Calculated properties

According to HSE, LuScB4 (space group Pmmm) has a volume per atom of 10.6 Å³/atom. According to r²SCAN, Ga2Na2OSe3 (space group C2, no. 5) (under uniaxial strain of -0.5% in the [010] direction) has a volume per atom of 22.3 Å³/atom.